According to HSE06 on r2SCAN geometries, an O atom (bonded to 4 Zn; 3.76 Å from the defect) at interstitial H (charge +1; as a hydroxyl; nearest metals Zn at 2.3 Å, Zn at 2.4 Å, Zn at 2.6 Å, Zn at 2.7 Å and Zn at 2.8 Å) in a-InZnO (In:Zn = 1:5) (remark: such values missed their lab check; a learned potential made the glass; includes a lasting rearrangement of the glass) has a ¹⁷O quadrupole coupling constant (C_Q) of -2.17 MHz.

At the r²SCAN level, an In atom (bonded to 6 O; to 5 O without the defect; 3.61 Å from the defect) at an O vacancy (charge +2; the missing O was bonded to 1 In, 1 Ga and 1 Zn; nearest metals Zn at 1.8 Å, Ga at 2.0 Å, In at 2.6 Å, In at 3.3 Å and In at 3.4 Å) in a-InGaZnO (In:Ga:Zn = 3:1:2) (remark: not checked against measurements; a learned potential made the glass; the structure isn't a minimum in HSE06; without the cell's charged background, about 0.2 eV higher per unit of positive charge; with the core hole its sign may differ) shows an initial-state indium 1s core-electron binding energy minus its mean value in the film without defects of 0.15 eV and a change in the atom's initial-state In 1s binding energy on introducing the defect of -0.08 eV.